Computed values

Compound  Case  Method  Remark  Result
NH2 adsorbed on (2×2)-reconstructed GaAs(100) ending in As-S pairs  coverage 0.78 per nm², intact  r2SCAN+rVV10  not checked against measurements; a bond of the surface opens  adsorption energy (negative if bound) -1.81 eV
adsorbed N2H4 on Ir(111) with preadsorbed Cl at 7.8 atoms/nm²  1.03 nm² cell  r2SCAN+rVV10//rev-vdW-DF2  the same calculation in rev-vdW-DF2 missed its lab check on clean surfaces; the layer rearranges into a higher form than its reference, and a lower one may exist; the search may have missed a lower arrangement of the layer  adsorption energy E_ads (negative = bound) -2.51 eV; change in adsorption energy relative to the clean surface (positive = weaker binding) -0.52 eV
Mo(acac)3 adsorbed on Mo(110) precovered with 6.8 NH per nm²  1.75 nm² cell, acac: acetylacetonate  optB88-vdW//rev-vdW-DF2  the same calculation in rev-vdW-DF2 missed its lab check on clean surfaces  adsorption energy E_ads (negative = bound) -4.11 eV; change in adsorption energy relative to the clean surface (positive = weaker binding) 2.40 eV
SiMe3Cl adsorbed on fluorinated monoclinic ZrO2(001), with 7.5 bridging F per nm²  coverage 0.93 per nm², intact  HSE06-D3//r2SCAN+rVV10  not checked against measurements; at best metastable, as a reacted form is lower in r2SCAN+rVV10  adsorption energy (negative if bound) -0.90 eV
SiMe4 adsorbed on amorphous HfO2 with 6.7 F per nm²  coverage 0.84 per nm², intact  HSE06-D3//r2SCAN+rVV10  not checked against measurements; one small patch, and a learned potential made the glass; the surface is metastable, as it has a lower form  adsorption energy (negative if bound) -0.83 eV
SiH2(NEt2)2 adsorbed on Si(100)-(2×1), with one NH2 and one H on each dimer, and every NH2 on the same side of the row  coverage 0.42 per nm², intact  HSE06-D3//r2SCAN+rVV10  not checked against measurements  adsorption energy (negative if bound) -0.76 eV
Al(CH3)2Cl adsorbed on the mixed aluminum/rhodium-terminated (110) face of RhAl already covered with 7.9 CH3 species per square nanometer  1.01 nm² cell  optB88-vdW//rev-vdW-DF2  the same calculation in rev-vdW-DF2 missed its lab check on clean surfaces  adsorption energy E_ads (negative = bound) -0.71 eV
O2 on Ru(10-15) with 1.2 dmpd nm⁻² preadsorbed  1.69 nm² cell, dmpd: 2,4-dimethylpentadienyl  RPBE//rev-vdW-DF2  the same calculation in rev-vdW-DF2 missed its lab check on clean surfaces; an adsorbed state may be short-lived; it may split as it lands  adsorption energy E_ads (negative = bound) -2.32 eV